According to r²SCAN + spin-orbit coupling, Ba4KOSb3 [I4/mcm] has a hole-band spin splitting of 0.00 meV, an α (VB spin splitting) of 0.00 eV Å, a magnitude of the conduction-band spin splitting of 0.00 meV and a CB spin-splitting coefficient α of 0.00 eV Å.
According to DFT (r2SCAN), CMn2Zn [R3m] has a mean imaginary dielectric constant ε₂ due to interband transitions at wavelengths of 800 to 2500 nm of 37.